rock-salt EuS [Fm-3m], -1.6% uniaxial strain along [111] by DFT-PBEsol -> average band velocity magnitude at EF 1.500 10⁵ m/s, largest atomic spin magnetic moment 6.744 μB
Ba2ZnOsO6 [Fm-3m], at 3 GPa by DFT (LDA) -> electronic density of states near the Fermi level (within about 0.2 eV) 0.636 states/eV per atom, DOS spin polarization near EF 38.21 %, largest atomic spin magnetic moment 0.771 μB